First-principles data

clean GaN(10-10) slab, surface Ga atom (bonded to 3 N, and to O of the adsorbate; level with the adsorbate-free surface's top heavy atom) beside the adsorbed product of the step MoO2Cl2 → MoO2Cl* + Cl*, at a coverage of 1.01/nm² | r2SCAN+rVV10 (remark: the product may have lower forms) | shortest bond length Ga-N: 1.82 Å | longest bond length Ga-N: 1.98 Å | bond length Ga-O (to the adsorbate): 1.96 Å